Computed values

1. Pt12PdNi3 (P4/mmm, #123): DFT (r2SCAN) formation energy -0.07 eV/atom
2. YAg2LiBr6 (R-3, #148): r2SCAN + SOC valence spin splitting 0.00 meV, valence spin splitting coefficient α 0.00 eV Å, conduction spin splitting 0.00 meV, conduction spin splitting coefficient α 0.00 eV Å
3. Y6BiAs2P3 (C2/m): DFT (r2SCAN) absorption of a small sphere in water (400 to 700 nm) 12 μm²/μm³, absorption of a small sphere in water (700 to 1350 nm) 4.6 μm²/μm³
4. NpMnTl2Te4 (P2/m, #10): r2SCAN+rVV10 field gradient Vzz (Mn) 0.97 ×10²¹ V/m², field gradient's asymmetry (Mn) 0.56, quadrupole coupling size (Mn) 7.74 MHz, highest NQR line (Mn) 2.20 MHz
5. GaPdIrZr (I-4m2, #119): DFT (r2SCAN) interband ε2 (3 eV) 18, interband ε2 (5 eV) 13
6. ZrHfO4 (P-1, #2): DFT (r2SCAN) elastic constant (C44) 91.2 GPa, elastic constant (C55) 94.3 GPa, elastic constant (C66) 135 GPa, elastic constant (C14) -0.7 GPa, elastic constant (C15) -47.6 GPa, elastic constant (C16) -4.1 GPa
7. Rb2ZnU2S6 (C2/m): r2SCAN+rVV10 site moments (U) 1.91 μB
8. PuIn3Cl6 (P2_1/c, #14): r2SCAN+U nearest neighbours (Pu–Cl) 2.73 Å, nearest neighbours (In–Cl) 3.04 Å
9. PaSr2H8 (Immm, #71): DFT (r2SCAN) formation energy -0.54 eV/atom
10. C14H12N2O4SZn (P-1, #2): r2SCAN+rVV10 energy above hull 182 meV/atom, cohesive energy 5.08 eV/atom, density 1.91 g/cm³
11. IrCa2O4 (Pbca, #61): r2SCAN shifted to the HSE06 gap refractive index at long wavelengths 3.31, electronic permittivity 11.0, birefringence at long wavelengths 1.500, birefringence at 589 nm 0.926, onset of direct absorption at 1 per μm 1.45 eV, theoretical onset above band gap 0.04 eV
12. PuY2Tl3Se6 (C2/m, #12): r2SCAN+rVV10 mean Bader basin volume (Tl) 30.7 Å³, mean Bader basin volume (Y) 15.4 Å³, mean Bader basin volume (Pu) 21.5 Å³, mean Bader basin volume (Se) 33.9 Å³
13. AlCu3 (I4/mmm, #139): DFT (r2SCAN) mean Bader basin volume (Cu) 13.7 Å³, mean Bader basin volume (Al) 7.1 Å³
14. Cs3RbNp2Se6 (C2/m): r2SCAN+rVV10 field gradient Vzz (Rb) 5.98 ×10²¹ V/m², field gradient's asymmetry (Rb) 0.93, quadrupole coupling size (Rb) 19.3 MHz, highest NQR line (Rb) 11.0 MHz
15. TiHf3 (Imm2, #44): DFT (r2SCAN) interband ε2 (0.5 eV) 18, interband ε2 (0.75 eV) 42, interband ε2 (1 eV) 39, interband ε2 (1.25 eV) 30, interband ε2 (1.5 eV) 28, interband ε2 (2 eV) 28
16. Mn2Fe (P-62m): DFT (r2SCAN) magnetic moment 3.37 μB/atom
17. Sc2RhGeSi (C2/m): DFT (r2SCAN) (remark: metallic, and in good metals electrons carry most of the heat) bulk over shear modulus 1.69, longitudinal sound speed 6.29 km/s, transverse sound speed 3.62 km/s, mean sound speed 4.02 km/s, Debye temperature 462 K, minimum lattice thermal conductivity 1.1 W/(m K)
18. Bi4Mg2Sr3 (C2/m, #12): r2SCAN+rVV10 reflectance (450 nm) 44 %, reflectance (550 nm) 37 %, reflectance (633 nm) 36 %, reflectance (650 nm) 36 %
19. PtPdLa (Imma, #74): DFT (r2SCAN) colour CIELAB (L*) 77, colour CIELAB (a*) 4, colour CIELAB (b*) 0.00, colour CIELAB (C*) 4
20. AgMg5 (Cm, #8): DFT (r2SCAN) elastic constant (C11) 79.9 GPa, elastic constant (C12) 28.3 GPa, elastic constant (C13) 28.4 GPa, elastic constant (C22) 75.1 GPa, elastic constant (C23) 35.3 GPa, elastic constant (C33) 74.3 GPa
21. goosecreekite (CaAl2Si6O16·5H2O): DFT (r2SCAN) electron mass (at 6° from the normal to the bc plane) 0.53 m_e, electron mass (across that direction) 0.52 m_e
22. AlMnV (P4/nmm, #129): DFT (r2SCAN) quadrupole coupling size (Mn) 3.31 MHz, highest NQR line (Mn) 0.992 MHz, field gradient Vzz (Al) -1.16 ×10²¹ V/m², field gradient's asymmetry (Al) 0.00, quadrupole coupling size (Al) 4.13 MHz, highest NQR line (Al) 1.24 MHz
23. CrMg14CaO16 (Pmmm, #47): r2SCAN+U shifted to the HSE06 gap refractive index at long wavelengths 1.74, electronic permittivity 3.02, refractive index at 589 nm 1.77, birefringence at long wavelengths 0.048, birefringence at 589 nm 0.085, onset of direct absorption at 1 per μm 3.00 eV
24. GaSc2B2 (Cmmm, #65): DFT (r2SCAN) quadrupole coupling size (Ga) 10.1 MHz, highest NQR line (Ga) 5.10 MHz, field gradient Vzz (B) 0.92 ×10²¹ V/m², field gradient's asymmetry (B) 0.48, quadrupole coupling size (B) 0.904 MHz, highest NQR line (B) 0.469 MHz
25. Al2PdMgSc4 (R-3m, #166): DFT (r2SCAN) interband ε2 (0.5 eV) 61, interband ε2 (0.75 eV) 28, interband ε2 (1 eV) 27, interband ε2 (1.25 eV) 27, interband ε2 (1.5 eV) 25, interband ε2 (2 eV) 18
26. GaPdO2 (P6_3/mmc, #194): DFT (r2SCAN) formation energy -1.43 eV/atom
27. PtCo2 (I4/mmm, #139): DFT (r2SCAN) interband ε2 (0.5 eV) 72, interband ε2 (0.75 eV) 51, interband ε2 (1 eV) 45, interband ε2 (1.25 eV) 41, interband ε2 (1.5 eV) 33, interband ε2 (2 eV) 24
28. ZnAg2 (I4/mmm, #139): DFT (r2SCAN) absorption of a small sphere in water (400 to 700 nm) 33 μm²/μm³, absorption of a small sphere in water (700 to 1350 nm) 0.68 μm²/μm³
29. Sr2PtSbO6 (C2/m): DFT (r2SCAN) mean field temperature 104 K, Curie Weiss temperature -98 K, magnon bandwidth 65 meV, fastest magnon speed 53 km/s
30. Ag3SeS (C2/m): DFT (r2SCAN) absorption of a small sphere in water (400 to 700 nm) 10 μm²/μm³, absorption of a small sphere in water (700 to 1350 nm) 8.9 μm²/μm³
31. Sr2CuTe2F2 (P-4m2): DFT (r2SCAN) states at the Fermi level 0.36 per eV per atom
32. C16H12N2O4S (P-1, #2): r2SCAN+rVV10 distance to the next valence band 0.03 eV